DFT results

Q: What does HSE06@PBE give for the cubic LiI (110) surface (film thickness 8.5 Å)?
A: The E_vac − E_CBM is 1.96 eV.
In the lab, LiI (Fm-3m) shows an electron affinity of 1.4 eV.

Task: estimate the DFT-PBE result for the Sc2CSe (11-20) surface in R3m, rhombohedral (film thickness 9.5 Å).
Answer: E_vac − E_CBM 2.99 eV

Task: estimate the DFT-r2SCAN result for the ordered In0.5Al0.5P0.5Sb0.5 (11-20) surface in R3m, rhombohedral (film thickness 6.4 Å).
Answer: E_vac − E_CBM 4.64 eV

Q: What does DFT-r2SCAN give for the CuSi2N3 (110) surface in Cmc21, orthorhombic (film thickness 9.5 Å)?
A: The E_vac − E_CBM is 2.24 eV.